{"formula": "CsAuTeSe2", "sg": "C2/c, no. 15", "case": "neutral vacant Te site, 30-atom simulation cell", "xc": "MGGAC", "calculated width of the largest electronic gap close to EF [eV]": 1.557, "calculated E_LUMO − E_HOMO [eV]": 1.557}
{"formula": "Te2Se", "sg": "P63mc", "xc": "r²SCAN+D3(BJ)", "me* [m0]": 0.12}
{"formula": "Ni5Cu3In4", "sg": "P3m1, no. 156", "case": "substitutional Pt impurity at the Cu site (next to 5 In and 9 Ni), on 1 of 9 sublattice sites", "xc": "DFT-r2SCAN", "D(E) averaged from about 0.4 eV below to about 0.4 eV above EF [states/eV per atom]": 0.545}
{"formula": "cupric molybdate", "sg": "C2/c, no. 15", "xc": "MS0", "magnetic moment per atom [Bohr magnetons per atom]": 0.17}
{"formula": "Ca9Ag18Cd2Ga16", "sg": "Cm, no. 8", "case": "intermediate pair configuration", "xc": "DFT-HSE06", "remark": "doubtful: it includes the strain energy of another functional's geometry", "E(pair) − E(isolated defects) [eV]": 0.040}
{"formula": "CaBi2O4", "sg": "C2/m, no. 12", "case": "(010) slab, 8.8 Å thick layer", "xc": "DFT-HSE06", "mean NN distance [Å]": 2.110, "slab thickness between the outermost nuclei [Å]": 6.716, "minimum distance between any two atoms [Å]": 2.013}
{"formula": "RhNiP", "sg": "P4/nmm, no. 129", "case": "substitutional Au impurity at the Ni site, on 1 of 8 sublattice sites", "xc": "PET-OMat-S (machine-learned potential)", "ΔE_sub [eV]": 2.72}
{"formula": "YRu3AlSn", "sg": "P-6m2", "case": "Cd substituting for Al, 1 in 6", "xc": "DFT-HSE06", "D(E) averaged from about 0.4 eV below to about 0.4 eV above EF [states/eV per atom]": 0.668}